First-principles data

| Crystal | Symmetry | Theory | Largest spin moment on one atom [μB] | Largest orbital moment on one atom, in size [μB] |
|---|---|---|---|---|
| Na2PuCl6 | C2/m | LDA+U+SOC | 3.734 | 3.941 |